DFT results

Si2N2O (Cmc21), C on N's site next to a vacancy of N
functional: PBE0
remark: C_N–v_N(+1) can rearrange into a lower defect; C_N–v_N can rearrange into a lower defect; v_N can rearrange into a lower defect
complex binding energy (C_N⁰ + V_N⁺ -> (C_N-V_N)⁺, energy released on pairing): 0.22 eV

h-BN (P6₃/mmc), N-N pair (N_B–N_B)
functional: hybrid DFT (HSE06)
complex binding energy (EF at midgap, energy released on pairing): 0.08 eV
complex binding energy (neutral defects, energy released on pairing): 0.08 eV